Calculated properties

compound & space group & system & theory & remark & result \\
\hline
wurtzite gallium(III) nitride & P63mc & indium replacing gallium neighboring manganese replacing gallium, charge +1, spin 3/2, about C1 symmetry, nucleus: In with 4 N at 2.09 to 2.16 Å, part of the defect, 3.21 Å from the atom with the most spin & r2SCAN on HSE06 geometries & - & ¹¹⁵In nuclear quadrupole coupling constant 112 MHz; N↑ − N↓ in the atom's Voronoi cell 0.007 electrons \\
bixbyite In2O3 & Ia-3 & Ge on In's site next to Mg on In's site, charge +1, spin 1/2, on the In site with 6 O at a mean 2.18 Å and the In site with 6 O at a mean 2.19 Å, about C1 symmetry, nucleus: In with 5 O at 2.09 to 2.19 Å, 2.6 Å from the atom with the most spin & HSE06 & a lower, rearranged state exists & ¹¹⁵In nuclear quadrupole coupling constant -137 MHz; EFG asymmetry (V_xx − V_yy)/V_zz 0.36; N↑ − N↓ in the atom's Voronoi cell -0.004 electrons; s-projected spin magnetization within the atom's PAW sphere -0.007 electrons; atomic p spin population ρ_p (PAW sphere) -0.006 electrons; d-orbital spin population in the atom's PAW sphere 0.006 electrons \\
rutile SnO2 & P42/mnm & In on Sn's site next to In on Sn's site, charge +1, spin 3/2, about C1 symmetry, nucleus: In with 6 O at 2.06 to 2.29 Å, part of the defect, 2.22 Å from the atom with the most spin & HSE06 & a lower, rearranged state exists; a state with opposed spins is lower; the ground state is unsure & ¹¹⁵In nuclear quadrupole coupling constant 162 MHz; EFG asymmetry (V_xx − V_yy)/V_zz 0.59; N↑ − N↓ in the atom's Voronoi cell -0.008 electrons; s-projected spin magnetization within the atom's PAW sphere -0.005 electrons; atomic p spin population ρ_p (PAW sphere) -0.009 electrons \\
monoclinic hafnium dioxide & P21/c & indium replacing hafnium neighboring tin replacing hafnium, charge 0, spin 1/2, about C1 symmetry, nucleus: In with 7 O at 2.10 to 2.38 Å, part of the defect, 2.22 Å from the atom with the most spin & r2SCAN on HSE06 geometries & a lower, rearranged state exists & ¹¹⁵In nuclear quadrupole coupling constant 103 MHz; N↑ − N↓ in the atom's Voronoi cell -0.005 electrons \\
indium gallium zinc oxide & P2/m & tungsten replacing indium neighboring a zinc vacancy, Ga and Zn ordered in rows, charge 0, spin 1/2, on the In site with 6 O at a mean 2.19 Å, about C1 symmetry, nucleus: In with 6 O at 2.15 to 2.23 Å, 3.34 Å from the atom with the most spin & PBEsol on HSE06 geometries & sensitive to the k-mesh & ¹¹⁵In nuclear quadrupole coupling constant 201 MHz; N↑ − N↓ in the atom's Voronoi cell 0.025 electrons \\
monoclinic gallia & - & indium replacing gallium neighboring magnesium replacing gallium, charge 0, spin 1/2, on the Ga site with 6 O at a mean 2.00 Å and the Ga site with 6 O at a mean 2.00 Å, about C1 symmetry, nucleus: In with 6 O at 2.08 to 2.20 Å, part of the defect, 4.8 Å from the atom with the most spin & HSE06 & - & ¹¹⁵In nuclear quadrupole coupling constant 130 MHz; EFG asymmetry (V_xx − V_yy)/V_zz 0.14; N↑ − N↓ in the atom's Voronoi cell 0.000 electrons \\
wurtzite zinc(II) oxide & P63mc & indium replacing zinc neighboring nitrogen replacing oxygen, charge +1, spin 1/2, about C1 symmetry, nucleus: In with 3 O at 2.05 to 2.07 Å and 1 N at 2.07 Å, part of the defect, 2.07 Å from the atom with the most spin & DD-PBE0 on HSE06 geometries & - & ¹¹⁵In nuclear quadrupole coupling constant -162 MHz; N↑ − N↓ in the atom's Voronoi cell -0.004 electrons \\